| formula | symmetry | system | theory | density of states within about 0.2 eV of the Fermi energy [states/eV per atom] | Fermi-surface average of v_F [10⁵ m/s] |
|---|---|---|---|---|---|
| PdPt3 | Cmmm | on the lattice of Pt3Cu | HISS+SOC | 1.047 | 4.072 |